According to r2SCAN + T-matrix and Boltzmann transport, Mo replacing Al in B3 AlAs (charge state +1, 2 unpaired electrons, free-carrier scattering neglected, defect concentration 1 × 10²⁰ cm⁻³) (remark: this method missed its lab check on dopants that give free carriers; the defect's scattering is probably a little low; leaves out scattering by the defect's spin or reorientation) has a suppression of the phonon thermal conductivity at 300 K of 59 % and a defect contribution to the thermal resistivity at 300 K of 15 m K/kW.

According to RPBE//rev-vdW-DF2, the reaction Al(CH3)Cl2* → Al(CH3)Cl* + Cl* on Mo(111) (remark: this method puts whole depositions too far uphill) has a ΔE_rxn (species adsorbed separately) of -0.10 eV.

At the ωB97M-V//ωB97X-D3(BJ) level, the gas-phase dissociative electron attachment e⁻ + Si2H5(NiPr2) → SiH3SiH2N(CH(CH3)2)CHCH3 + CH3⁻ (parent molecule: (diisopropylamino)disilane) (remark: not checked against measurements) shows a thermodynamic threshold energy at 0 K of 3.34 eV.

At the PBEsol ΔSCF on r2SCAN+rVV10 geometries level, a C atom (bonded to H and 2 C; one of 5 alike) of intact adsorbed aniline on OH-terminated amorphous InGaZnO4 (6.9 OH nm⁻²) (surface coverage 0.86 nm⁻²) (remark: its lab check passed, but had no case like this; one small patch, and a learned potential made the glass; the surface is metastable, as it has a lower form) shows a C 1s binding energy (referenced to the vacuum level of the adsorbate-free surface, calibrated to one measured line) of 289.80 eV.

At the rev-vdW-DF2//r2SCAN+rVV10 level, the clean InP(110) surface after uptake of 8.2 F atoms/nm² (1.47 nm² surface cell) (remark: a rebuilt layer, which a real surface needn't reach; r2SCAN+rVV10 missed its lab check on level shifts) shows a ΔV_vac relative to the unmodified surface, referenced to the bulk-like potential in the slab interior of 1.08 eV.

At the r2SCAN ΔSCF on r2SCAN+rVV10 geometries level, a surface Al atom (bonded to 5 O, and to Cl of the adsorbate; 2.0 Å below the adsorbate-free surface's top heavy atom) beside intact adsorbed HfCl4 on OH-terminated amorphous Al2O3 (7.2 OH nm⁻²) (surface coverage 0.90 nm⁻²) (remark: its lab check passed, but had no case like this; one small patch, and a learned potential made the glass; the surface is metastable, as it has a lower form; its calibration, in a metal, may not carry over; a bond of the surface opens) shows an Al 2p3/2 binding energy (referenced to the vacuum level of the adsorbate-free surface, calibrated to one measured line) of 79.78 eV.

According to PBE0-D3(BJ)//ωB97X-D3(BJ), F⁺ fragment ion production via e⁻ + WF4Cl2 → WF3Cl2 + F⁺ + 2e⁻ in the gas phase (remark: not checked against measurements) has a thermodynamic threshold energy at 0 K of 21.74 eV.

At the HSE06 hybrid DFT level, Sc/H co-substituted tetragonal HfO2 of space group P42/nmc, with Sc on 3.12% of cation sites and H on 1.56% of anion sites (relaxed lattice parameters and positions (zero stress), one Hf31ScO63H SQS, no configurational averaging) (remark: not checked against measurements) shows a direction-averaged optical permittivity of 4.47.

According to DD-RSH-CAM, P replacing Zr in Pb2ZrTiO6 [#160] (remark: this charge state isn't settled) has a minimum P–O interatomic distance in charge state +1 of 1.53 Å, a P displacement from the ideal lattice site, charge state +1 of 0.59 Å, a minimum P–O interatomic distance in charge state 0 of 1.52 Å, a P displacement from the ideal lattice site, charge state 0 of 0.59 Å, a minimum P–O interatomic distance in charge state -1 of 1.60 Å and a P displacement from the ideal lattice site, charge state -1 of 0.46 Å.

At the HSE06 on r2SCAN+rVV10 geometries level, zb-Al0.75Sc0.25N:Lu with Lu on 4.17% of cation sites (relaxed lattice parameters and positions (zero stress), one Al34Sc12Lu2N48 SQS, no configurational averaging) (remark: not checked against measurements) shows an E − E_wz of 116.5 meV per formula unit.

According to PBEsol on HSE06 geometries, a H interstitial paired with P replacing Si in 4H-SiC (4H polytype, charge +1, spin 1/2, on the hexagonal site of Si, about C3v symmetry, nucleus: C with 1 H at 1.09 Å and 3 Si at 1.86 Å, 2.84 Å from the atom with the most spin) (remark: this charge is never the stable one) has an isotropic ¹³C hyperfine coupling constant of 21.6 MHz, a dipolar part of the ¹³C hyperfine interaction, (A∥ − A_iso)/2 of 5.86 MHz and a spin density integrated over the atom's Voronoi cell of 0.041 electrons.

According to HSE06 ΔSCF on r2SCAN geometries, an O atom (of a hydroxyl; neighbours Ga at 1.99 Å (which has 4 O), In at 2.24 Å (6 O), In at 2.25 Å (6 O); H at 0.988 Å; 0.99 Å from the defect) at interstitial H (charge +1; as a hydroxyl; nearest metals In at 2.6 Å, Ga at 2.6 Å, In at 2.7 Å, Ga at 2.7 Å and Ga at 3.0 Å) in amorphous mixed oxide of indium, gallium and zinc in the atomic proportions 2:2:1 (remark: a learned potential made the glass; without the cell's charged background, about 0.2 eV higher per unit of positive charge) has a ΔE_B(O 1s) with respect to the pristine-film O average of 2.29 eV.

According to PBE0-D3(BJ)//ωB97X-D3(BJ), gaseous CrOF2 (name: difluorooxochromium) (remark: not checked against measurements; the double hybrid and the other functionals disagree) has a vertical electron detachment energy of the anion of 2.84 eV.

At the transition-state theory on CCSD(T)//PBE0-D3(BJ) level, the gas-phase reaction HfCl3(OEt) → HfCl3(OH) + C2H4 (remark: not checked against measurements) shows a log10 of the high-pressure-limit rate constant in s⁻¹ at 200 °C of -15.6, a log10 of the high-pressure-limit rate constant in s⁻¹ at 300 °C of -10.4 and a log10 of the high-pressure-limit rate constant in s⁻¹ at 400 °C of -6.8.

According to HSE06 hybrid DFT, a Si atom (bonded to 4 Si at 2.35 to 2.36 Å; 8.8 Å into the Si from the interface) in a stack of SiO2 on (001) silicon (remark: one small model of the interface) has a net charge on Si from ground-state IAO population analysis of 0.00 e.

According to scalar-relativistic r2SCAN, a two-atom system of uncharged V and Nb in free space (lowest-energy spin-unrestricted solution found) has an expectation value of the S² operator with the atoms 1.2 Å apart of 0.00, an expectation value of the S² operator with the atoms 1.3 Å apart of 0.00, an expectation value of the S² operator with the atoms 1.4 Å apart of 0.00, an expectation value of the S² operator with the atoms 1.5 Å apart of 2.00, an expectation value of the S² operator with the atoms 1.6 Å apart of 2.01 and an expectation value of the S² operator with the atoms 1.8 Å apart of 1.22.

At the DFT-LDA level, Sc-doped layered hexagonal GaN (33.3% of cation sites, layers held flat) (Ga32Sc16N48 SQS supercell, one configuration, coherent with wurtzite (0001) at -3% biaxial strain) (remark: not checked against measurements) shows a relative energy with respect to the wurtzite film of 498.1 meV per formula unit.

At the ωB97M-V//ωB97X-D3(BJ) level, the gas-phase dissociative ionization e⁻ + SH → S + H⁺ + 2 e⁻ (remark: not checked against measurements) shows a thermodynamic threshold energy at 0 K of 17.13 eV.

At the PBEsol ΔSCF on r2SCAN+rVV10 geometries level, a C atom (in CO; bonded to O, and to Ru of the surface) of reacted COS (split into CO (on Ru) and S (on Ru)) on bare Ru(0001) (coverage 0.99 per nm²) (remark: not checked against measurements; other products may be lower) shows a carbon 1s binding energy plus the work function of the adsorbate-free surface, relative to the 1s binding energy of carbon bonded to oxygen and sulfur in COS vapor of -4.41 eV.

According to PBE0-D3(BJ), gaseous [Hf(NH2)4]2 has a shortest centre–ligand Hf–N bond length of 2.045 Å, an upper end of the range of central Hf to ligand N distances of 2.483 Å, an IAO charge on the central Hf of 1.51 e, an atoms-in-molecules (AIM) charge of the central Hf atom of 2.58 e and a central atom–central atom distance of 3.207 Å.

At the r2SCAN+rVV10 level, a free-standing rutile (P42/mnm) SnO2(100) slab with 6 cation layers ((2×1) cell, 2 NH3(ads)/30 Å² on each side) (remark: not checked against measurements) shows an effective coordination number (ECoN) of cation layer 1, counted from the surface (average of the two surfaces) of 5.9, an effective coordination number (ECoN) of cation layer 2, counted from the surface (average of the two surfaces) of 6.0 and an effective coordination number (ECoN) of cation layer 3, counted from the surface (average of the two surfaces) of 6.0.

According to ωB97M-V/SMD//B3LYP-D4, Si-Sn bond breaking by H2O in the water-solvated SiF3-SnH3 cluster model of SiGeSn (3 additional explicit water molecules, pure water, associative mechanism) (remark: this method missed its lab check; in ωB97M-V/SMD it lies below a neighboring minimum, so is no barrier from that side) has a relative Gibbs energy of TS2 (hydrogen transfer, 25 °C, separated reactants as zero) of 16.2 kJ mol⁻¹.

According to r2SCAN+rVV10//rev-vdW-DF2, CO on N-terminated ε-TaN(10-11) (remark: the same calculation in rev-vdW-DF2 missed its lab check on binding energies) has a harmonic Gibbs free energy of adsorption at 10 Pa and 200 °C of -0.91 eV, a harmonic Gibbs free energy of adsorption at 10 Pa and 300 °C of -0.66 eV and a harmonic Gibbs free energy of adsorption at 10 Pa and 400 °C of -0.40 eV.

According to ωB97M-V//PBE0-D3(BJ), the gas-phase reaction MoO2HI → MoO2 + HI (remark: not checked against measurements) has a ΔH_298K for the reaction of 295.6 kJ mol⁻¹, a Δ_rG (298 K, 1 bar) of 251 kJ mol⁻¹, a Δ_rG (500 K, 1 bar) of 222 kJ mol⁻¹ and a Δ_rG (700 K, 1 bar) of 192 kJ mol⁻¹.

At the DD-PBE0 on r2SCAN geometries level, an extra Ir atom in amorphous HfO2 (mean over cells' lowest sites) (remark: not checked against measurements; a learned potential made the glass) shows a (3+/+) level relative to the valence band maximum of 2.68 eV and a (+/-) level relative to the valence band maximum of 3.95 eV.

At the HSE06 (partly with r2SCAN force constants) + T-matrix level, Pd replacing Al in 2H-AlN (neutral charge state, spin magnetic moment 3 μ_B) (remark: not checked against measurements; leaves out scattering by the defect's spin or reorientation) shows a frequency of resonant phonon scattering of 3.4 THz.

According to r2SCAN meta-GGA, Al replacing Co in CoSi [#198] (remark: not checked against measurements; may not be converged with the cell's size) has an E_f − E_f,min for Al sites, Co-rich limit bounded by zero native defect formation energy of 3.68 eV, an E_f − E_f,min for Al sites, Si-rich limit bounded by zero native defect formation energy of 0.33 eV and a relative formation energy of Al (most stable site = 0) at chemical potentials midway between the two limits of 2.01 eV.

According to HSE06 + Boltzmann transport with a constant mean free path, Li2CdPb [#216] (r2SCAN-optimized geometry) (remark: the same calculation in r2SCAN missed its lab check; the lattice has imaginary phonons at 295 K in one or more functionals) has an apparent charge-carrier density from the modulus of the mean Hall constant at 295 K of 0.513 ×10²² cm⁻³ and a μ_H/λ at 295 K (mean free path λ in nm) of 2.36 cm² V⁻¹ s⁻¹.

According to rev-vdW-DF2, the reaction HCOO* → CO2* + H* on Rh(211) (remark: this method missed its lab check) has a forward barrier E_a,fwd, referenced to the adsorbed reactant of 1.09 eV.

At the ωB97M-V//ωB97X-D3(BJ) level, gaseous BMe(NEtMe)⁻ (anion of: (ethylmethylamido)(methyl)boron) (remark: more diffuse functions might bind the anion more; the ion is at best metastable) shows a ground-state spin multiplicity (2S + 1) of 1.

At the HSE06 on r2SCAN geometries level, a Zn atom (bonded to 4 O; 3.68 Å from the defect) at an O vacancy holding one H (charge +1; as H on metal; the missing O was bonded to 1 In and 2 Zn; nearest metals Zn at 1.8 Å, In at 2.0 Å, Zn at 3.0 Å, Zn at 3.1 Å and Ga at 3.1 Å) in amorphous mixed oxide of indium, gallium and zinc in the atomic proportions 1:1:4 (remark: such values missed their lab check; a learned potential made the glass) shows a zinc-67 quadrupolar coupling C_Q of 25.5 MHz.

According to harmonic transition-state theory on optB88-vdW//rev-vdW-DF2, the elementary step CHCCHC* + * → CCHCC* + H* on Co(0001) (remark: the same calculation in rev-vdW-DF2 missed its lab check on barriers) has a base-10 logarithm of the forward reaction rate constant in s⁻¹ at 200 °C of 2.2, a base-10 logarithm of the forward reaction rate constant in s⁻¹ at 300 °C of 4.2, a base-10 logarithm of the forward reaction rate constant in s⁻¹ at 400 °C of 5.6 and a lg(k_rev/s⁻¹) at 300 °C, site-normalised, unit coverages of 6.6.